Computed values

Formula, Space group, Case, Theory, Remark, Result
CsHg2F8, Immm, -, r2SCAN, -, absolute value of the nuclear quadrupole coupling constant of mercury 162 MHz; highest ν_NQR(Hg) 82.6 MHz
WCr2Ga, P4/mmm, -, r²SCAN + SOC, -, W orbital moment for magnetization along the c axis -0.020 Bohr magnetons; Cr orbital moment for magnetization along the c axis -0.011 Bohr magnetons; W orbital magnetic moment (spin quantization axis along a) -0.033 Bohr magnetons
HfV2O7, "Pa-3, No. 205", "molybdenum-for-vanadium substitution, in the growth that favours it most", r²SCAN with HSE06 band edges, further charges may be stable, energy of formation for net charge +1 with the electron chemical potential at the VBM -2.80 eV; energy of formation for net charge 0 with the electron chemical potential at the VBM 0.67 eV
P-4m2 AlInP2(001) [zincblende (100)] on Pa-3 FeS2(100), -, -, r²SCAN+rVV10 with HSE06 band edges, this method missed its lab check, valence band offset ΔEv (positive if lower in FeS2) 1.12 eV; conduction band offset ΔEc (positive if lower in FeS2) 1.07 eV
CaB12H12, "C2/c, No. 15", holes, r²SCAN + SOC, "The holes are so heavy that they may hop rather than move in bands, which the calculation assumes", (PF/τ)_max (300 K) 9.8 ×10¹⁰ W/(m K² s); (PF/τ)_max (600 K) 13 ×10¹⁰ W/(m K² s); (PF/τ)_max (900 K) 13 ×10¹⁰ W/(m K² s)
V4Rh3Ir, "Pmc2_1, No. 26", 193Ir Mössbauer spectrum, r2SCAN, -, Ir Mössbauer ΔEQ -0.54 mm/s; EFG Vzz (Ir) -3.21 ×10²¹ V/m²; η of the EFG at Ir 0.72
YCo3Ni2, P6/mmm, -, r²SCAN + SOC, -, Y orbital moment for magnetization along the c axis -0.014 Bohr magnetons; Y orbital magnetic moment (spin quantization axis along a) -0.018 Bohr magnetons
Cu7O4(TeO4)2(SO4)2, "P-1, No. 2", -, HSE06, -, maximum magnitude of the atomic-sphere moment μ(Cu) 0.74 Bohr magnetons; maximum magnitude of the atomic-sphere moment μ(O) 0.32 Bohr magnetons
PaCl5, "C2/c, No. 15", holes, HSE06 + SOC, -, Seebeck coefficient at room temperature and a carrier concentration of 1e+21 cm⁻³ 77 μV K⁻¹
Sc4Rh3Au, "P4/mmm, No. 123", -, r2SCAN, -, EFG Vzz (Au) 1.11 ×10²¹ V/m²; η of the EFG at Au 0.00; absolute value of the nuclear quadrupole coupling constant of gold 14.6 MHz; highest ν_NQR(Au) 7.32 MHz
Cr4AlSiC2, "P-6m2, No. 187", -, r²SCAN + SOC, -, magnetocrystalline anisotropy energy per unit volume 0.27 MJ/m³; magnetocrystalline anisotropy (MCA) 0.037 meV per magnetic atom
Mn, "Im-3m, No. 229", -, r2SCAN, -, Curie–Weiss temperature -690 K
TiMn2Co5, "I4/mmm, No. 139", -, r²SCAN + SOC, -, Ti orbital moment for magnetization along the c axis -0.017 Bohr magnetons; Mn orbital moment for magnetization along the c axis 0.011 Bohr magnetons; Mn orbital magnetic moment (spin quantization axis along a) 0.015 Bohr magnetons
MnRhIr2, "P4/mmm, No. 123", -, r²SCAN + SOC, -, magnetocrystalline anisotropy energy per unit volume 2.83 MJ/m³; magnetocrystalline anisotropy (MCA) 0.98 meV per magnetic atom
Cd(0001) deposited on B-terminated CuAl2-type Mo2B(001), -, -, r²SCAN+rVV10, -, work of adhesion Wad (at most 2γ_metal) 1.01 J m⁻²
ZnIn2Se2S2, P1, -, r²SCAN+rVV10, -, Zn RMS displacement per axis at 298 K 0.119 Å; In RMS displacement per axis at 298 K 0.114 Å; Se RMS displacement per axis at 298 K 0.110 Å; S RMS displacement per axis at 298 K 0.111 Å
Y2RuIrGa4, "Amm2, No. 38", -, r2SCAN, -, absolute value of the nuclear quadrupole coupling constant of iridium 291 MHz; highest ν_NQR(Ir) 167 MHz
CaO/Si interface, -, -, r²SCAN with hybrid band edges, a learned potential made the glass; this method failed its lab check, conduction band offset ΔEc (positive if lower in Si) 1.379 eV
Nb2AuAl, "I4/mmm, No. 139", -, r2SCAN, -, EFG Vzz (Au) -23.2 ×10²¹ V/m²; η of the EFG at Au 0.00
Rb6AuBr2Cl3, "C2/m, No. 12", 197Au Mössbauer spectrum, r²SCAN+rVV10, -, Au Mössbauer ΔEQ 0.17 mm/s; EFG Vzz (Au) 1.60 ×10²¹ V/m²; η of the EFG at Au 0.23
Pd2AuIn2, "Cmc2_1, No. 36", -, r2SCAN, -, EFG Vzz (Au) 13.6 ×10²¹ V/m²; η of the EFG at Au 0.40; absolute value of the nuclear quadrupole coupling constant of gold 180 MHz; highest ν_NQR(Au) 92.5 MHz
ZrAuZn3, "P2_1/m, No. 11", 197Au Mössbauer spectrum, r2SCAN, -, Au Mössbauer ΔEQ 0.78 mm/s; EFG Vzz (Au) 7.32 ×10²¹ V/m²; η of the EFG at Au 0.16
Rb2Li14Pb3O14, "Immm, No. 71", "rubidium-on-lithium antisite defect, site 16o at 0.23 0.34 0.13, in the growth that favours it most", r²SCAN with HSE06 band edges, -, energy of formation for net charge +1 with the electron chemical potential at the VBM 1.25 eV; energy of formation for net charge 0 with the electron chemical potential at the VBM 2.31 eV; energy of formation for net charge -1 with the electron chemical potential at the VBM 5.80 eV
Ba2LuSbO6, "Fm-3m, No. 225", holes, HSE06 + SOC, -, (PF/τ)_max (300 K) 33 ×10¹⁰ W/(m K² s); (PF/τ)_max (600 K) 56 ×10¹⁰ W/(m K² s); (PF/τ)_max (900 K) 70 ×10¹⁰ W/(m K² s)
RuVCl6, "P31m, No. 157", -, r²SCAN+U+rVV10 shifted to the HSE06 gap, -, calculated onset energy in excess of the band gap Eg 0.13 eV; direct-transition absorption coefficient α(589 nm) 8.8 per μm
polar orthorhombic HfO2, "Pca2_1, No. 29", "sodium-for-hafnium substitution, in the growth that favours it most", r²SCAN with HSE06 band edges, further charges may be stable, formation energy (EF = Eg/2) -0.27 eV
B-Ta2O5, -, titanium-for-tantalum substitution, DD-RSH-CAM, -, double acceptor level (2-/-) below Ec 1.09 eV
NbCoRu2, P4/mmm, -, r²SCAN + SOC, -, m_orb(Ru) for M ∥ b 0.014 Bohr magnetons; Ru orbital magnetic moment (spin quantization axis along a) 0.012 Bohr magnetons
Sc3Pd2Au3, "P-62m, No. 189", -, r2SCAN, -, EFG Vzz (Au) 31.8 ×10²¹ V/m²; η of the EFG at Au 0.05; absolute value of the nuclear quadrupole coupling constant of gold 420 MHz; highest ν_NQR(Au) 210 MHz
AgZn2GaO4, "I-42m, No. 121", -, r2SCAN, -, h⁺ polaron eff. mass 7.2 m₀
CeYPt2, "Amm2, No. 38", -, r2SCAN, -, average Bader volume of Ce 19.9 Å3; average Bader volume of Y 15.3 Å3; average Bader volume of Pt 28.3 Å3
La2PtAu3Sn4, "P-4m2, No. 115", -, r2SCAN, -, EFG Vzz (Pt) -11.9 ×10²¹ V/m²; η of the EFG at Pt 0.00